{"formula": "W4RuNi", "sg": "R-3m", "xc": "SevenNet-l3i5 (machine-learned potential)", "remark": "doubtful: it relaxed to a cell whose proportions differ from the given one's by over 8%", "ΔHf [eV per atom]": 0.71}